We ran r²SCAN on HSE06 geometries on As on Si's site next to N on O's site in α-quartz SiO2 (space group P3221) (charge +1, spin 1/2, about C1 symmetry, nucleus: O with 1 Si at 1.67 Å and 1 As at 1.68 Å, 2.75 Å from the atom with the most spin) and found that its eQV_zz/h at the ¹⁷O nucleus is -8.45 MHz and its Voronoi spin population of the atom is 0.029 electrons.
We ran r²SCAN on HSE06 geometries on an interstitial hydrogen atom paired with substitutional tin on the hafnium site in m-HfO2 (charge 0, spin 1/2, about C1 symmetry, nucleus: O with 3 Hf at 2.11 to 2.25 Å and 1 Sn at 2.18 Å, 2.18 Å from the atom with the most spin) (remark: this charge is never the stable one) and found that its eQV_zz/h at the ¹⁷O nucleus is -1.95 MHz and its Voronoi spin population of the atom is 0.045 electrons.